Calculated properties

[r2SCAN] Na2AgPd3Al4 [P-4m2]: density of states within about 0.2 eV of the Fermi level = 0.361 states/eV per atom
[r2SCAN] Ca₂MnO₃ [No. 71], uniaxial [010] strain of +2.4%: electron effective mass = 1.02 electron masses
[TM] AuCuIn2O2Se2 [P-4m2]: volume = 17 Å³ per atom
[MACE-MPA-0 (machine-learned potential)] Ag₄FeLu₅ [No. 123]: elastic constant C44 = 32.66 GPa, Poisson's ratio (Hill average) = 0.290, longitudinal speed of sound in a polycrystal = 3.258 km/s, transverse speed of sound in a polycrystal = 1.770 km/s, elastic Debye temperature = 210.0 K